Calculations on HfTi2TaN4 in P3m1 (+3.6% [0001]/[1-100] shear strain) with PET-OMAD-S (machine-learned potential) yield a strain energy Es of 4.846 meV per atom and a shear stress σs of 4.189 GPa.
With DFT-PBEsol, we obtain for Sn2GeSiO8 in I-4 a bulk modulus B of 199 GPa.
Calculations on K4BePAs in R3m (+2.25% [1-100]/[0001] shear strain) with DFT-PBE yield an electron band mass of 0.28 m0.
With AM05, we obtain for AgInBi2 in Immm a cell volume per atom of 27.5 Å³ per atom.